Compound & Case & Method & net spin population on the first reactant fragment \\
\hline
reactant-side complex along the gas-phase abstraction path from ZnCl2 + SiCl3 to ZnCl + SiCl4 & spin-1/2 state & ωB97X-D3(BJ) & 0.06 \\